DFT results

formula; symmetry; system; functional; remark; result; experiment
Ga2InN2Sb; Cm; -; DFT-r2SCAN; -; formation energy -0.03 eV per atom; -
ScBiSb2Se2Te4; Pm; +0.5% biaxial strain in the (010) plane; rVV10; -; lowest optical phonon frequency at Γ (imaginary shown as negative) 37.54 1/cm; -
intermetallic MgLa2Y; P4mm; -; DFT-PBEsol; -; lowest optical phonon frequency at Γ (imaginary shown as negative) 66.42 1/cm; -
intermetallic ScAg4Al; F-43m; -; DFT-HSE06; without LO-TO splitting; ω_max(Γ) 277 1/cm; -
tantalum ruthenium silicide (TaRu2Si); P4/mmm; -; PET-MAD-S 1.6 (machine-learned potential); -; lowest optical phonon frequency at Γ (imaginary shown as negative) 112.1 1/cm; -
lutetium bismuth vanadium oxide (LuBiV2O8); I-4; -; AM05+U; doubtful; hole eff. mass (directional harmonic avg.) 1.549 m₀; -
intermetallic RuPt; P4/mmm; +5.4% shear strain between [100] and [001]; DFT-HSE06; -; calculated electronic band gap 0.00 eV; -
SrCa2LaRh; P4/mmm; -; DFT-r2SCAN; -; ρλ along the c-axis 22.96 10⁻¹⁶ Ω m²; -
intermetallic RuIrGa2; P4/mmm; -; DFT-PBEsol; -; "VRH shear modulus G 103.1 GPa; E_VRH 270.3 GPa; elastic constant C11 375.3 GPa; elastic constant C12 169.4 GPa; elastic constant C13 173.8 GPa; elastic constant C33 364.5 GPa"; -
rhombohedral Al4C3; -; -1.5% uniaxial strain along [1-100]; DFT-HSE06; -; calculated electronic band gap 2.00 eV; unstrained Al4C3 (R-3m): band gap 3.0 eV (approximate value)
intermetallic Ni2AuPb; P4/mmm; -; DFT-PBEsol; -; "elastic constant C13 138.9 GPa; elastic constant C33 178.2 GPa; elastic constant C44 67.76 GPa; ν_H 0.378; longitudinal sound velocity v_l (polycrystalline) 3.783 km s⁻¹; shear sound speed (polycrystalline) 1.677 km s⁻¹"; -
Mg2SnPbS2Se2; Cm; -1% uniaxial strain along [001]; DFT-PBEsol; without LO-TO splitting; ω_max(Γ) 290 1/cm; -
vanadium tantalum phosphide (VTaP2); P-3m1; -; r2SCAN+SOC; -; "DOS near E_F (about ±0.2 eV) 0.476 states/eV per atom; Fermi velocity averaged over the Fermi surface 2.573 10⁵ m/s"; -
copper cadmium aluminum selenide (CuCd2AlSe4); I-42m; on the lattice of CuZn2AlSe4; DFT-HSE06; -; calculated electronic band gap 2.22 eV; -
W2N; P63/mmc; +3% biaxial strain in the (10-10) plane; PET-MAD-S 1.6 (machine-learned potential); -; "energy relative to the unstrained structure 34.16 meV/atom; mean in-plane stress σ_∥ (positive = tensile) 14.70 GPa"; -
α-Ga2O3; R-3c; +2% biaxial strain in the (10-10) plane; HSEsol; -; calculated E_g (direct) 4.325 eV; unstrained Ga2O3 (α (corundum), R-3c): smallest direct gap 5.3 eV